cubic SrTiO3 [#221], point defect Sc_Ti, 1 in 8 by DFT-PBEsol (remark: doubtful) → substitution energy 1.82 eV
NbReSi [#157], point defect Al_Si (6-fold site), 1 in 9 by r²SCAN+SOC (remark: doubtful: it includes the strain energy of another functional's geometry) → substitution energy 0.67 eV
WMoO6 [#99], point defect Ta_Mo, 1 in 4 by DFT-PBEsol (remark: doubtful: it includes the strain energy of another functional's geometry) → substitution energy -1.24 eV
alpha-Si3N4 [#159], point defect O_N (site 2 of 4), 1 in 16 by PBEsol+D3(BJ) (remark: doubtful: it includes the strain energy of another functional's geometry) → substitution energy 1.71 eV
ferroelectric LiNbO3, point defect Na_Li, 1 in 8 by DFT-PBE → substitution energy 0.70 eV
MgPtHgSi [#186], point defect Ag_Hg, 1 in 8 by DFT (LDA) (remark: doubtful: it includes the strain energy of another functional's geometry) → substitution energy -0.42 eV
C, point defect As_C in a sheet, 1 in 54 by DFT-PBE (remark: doubtful) → substitution energy 3.93 eV
TiTaSi4 [#22], point defect In_Si (10-fold site), 1 in 24 by PET-OMAD-S (machine-learned potential) → substitution energy 1.80 eV
SnSiO4 [#65], point defect Sb_Sn, 1 in 4 by PBE+D3 → substitution energy 2.10 eV
Hf3ZrN4 [#221], point defect Mo_Zr, 1 in 4 by PET-MAD-S 1.6 (machine-learned potential) → substitution energy 3.09 eV
α-NaAlO2 [#166], point defect Ge_Al, 1 in 16 by DFT-PBE (remark: doubtful: it includes the strain energy of another functional's geometry) → substitution energy 5.75 eV
MgZn2O3 [#156], point defect In_Mg (site 1 of 2), 1 in 6 by PET-OMat-S (machine-learned potential) → substitution energy 3.46 eV